Calculated properties

| Compound | Symmetry | Case | Theory | Remark | ΔEf [eV per atom] |
|---|---|---|---|---|---|
| Fe5Ni | Cmmm, #65 | - | AM05 | doubtful: it includes the strain energy of another functional's geometry | 0.01 |
| PdNiGe | Pmn21, #31 | - | DFT (r2SCAN) | doubtful: it includes the strain energy of another functional's geometry | -0.31 |
| MgSiN2 | R-3m | - | PET-OMat-S (machine-learned potential) | - | -0.95 |
| TiSn2S6 | - | 2D sheet | DFT (r2SCAN) | doubtful: it includes the strain energy of another functional's geometry | -0.78 |
| WMoC2 | P-6m2, #187 | - | PET-MAD-S 1.6 (machine-learned potential) | - | -0.21 |
| InGaSSe | Cm | sheet, 1 layer | r2SCAN+D3(BJ) | - | -0.65 |
| CuPdSn8 | C222, #21 | - | DFT (r2SCAN) | - | -0.01 |
| PtSeTe | P3m1, #156 | 2D sheet, 1 layer | PBE+D3(BJ) | - | -0.29 |
| stannite Cu2CdGeSe4 | I-42m, #121 | - | DFT (PBEsol) | - | -0.32 |
| HfZrN2 | P4/mmm | - | PET-OMAD-S (machine-learned potential) | - | -1.96 |
| Co3Ni | P4/mmm, #123 | - | DFT (PBEsol) | - | 0.01 |
| La2OS2 | P21/c, #14 | - | PBE+D3(BJ) | doubtful: it includes the strain energy of another functional's geometry | -2.88 |
| Ti2N2ClBr | Pmm2, #25 | 2D sheet, 1 layer | DFT (LDA) | - | -1.86 |
| Bi2TeSe | R-3m, #166 | - | PET-OMat-S (machine-learned potential) | - | -0.12 |
| ScInAlGaO6 | R3, #146 | - | MACE-MPA-0 (machine-learned potential) | - | -2.60 |
| NbSe2 | P63/mmc | sheet, 1 layer | r2SCAN+rVV10 | - | -0.91 |